{"compound": "NbW", "space_group": "Fd-3m", "system": "(111) slab, 14.8 Å thick", "method": "GGA-PBEsol", "workfunction [eV]": 3.7}
{"compound": "La3PdAl3Si2", "space_group": "P31m", "system": "neutral Si-on-Al antisite, 27-atom cell", "method": "HISS", "N(E) within ~0.4 eV of EF [states/eV per atom]": 0.323}
{"compound": "Ga-III", "space_group": "I4/mmm", "system": "(110) surface, 9.9 Å film", "method": "GGA-PBEsol", "workfunction [eV]": 4.3, "experiment": "Ga (Cmce): work function 4.35 eV (polycrystal, 273 K, photoemission)"}
{"compound": "Ta2RuSi2", "space_group": "C2/m", "method": "LDA", "calculated band-gap energy [eV]": 0.0}
{"compound": "Ca2Au4Ga3Sn", "space_group": "C222", "method": "HSE12", "N(E) within ~0.4 eV of EF [states/eV per atom]": 0.308}
{"compound": "MnCo2Al", "space_group": "Fm-3m", "system": "Zn_Co, 1-in-16 replacement", "method": "PBEsol+DMFT", "largest long-lived d-shell local moment in the paramagnetic state [μB]": 3.198, "maximum equal-time d-shell moment [μB]": 3.428}
{"compound": "IrPt2AgO6", "space_group": "R3", "method": "SevenNet-0 (machine-learned potential)", "bulk modulus K [GPa]": 125}
{"compound": "BeZnTe2", "system": "(010) film, about 8 Å thick ({11-20} on the underlying hexagonal axes), with S for the outermost Te", "method": "HISS", "EA [eV]": 2.8}